Calculated properties

Ga2AlN2Sb (P63mc) by rev-vdW-DF2 (remark: doubtful) => density of states within about 0.4 eV of the Fermi energy 0.204 states/eV per atom
S3 Sb4 (R-3m), -1% (0001) biaxial strain by r2SCAN+rVV10 => calculated bandgap energy 0.00 eV